{"formula": "SnZnIrRu", "sg": "F-43m, No. 216", "xc": "DFT-r2SCAN", "reflectance trough wavelength [nm]": 420, "reflectance at the local minimum of the reflection spectrum [%]": 34}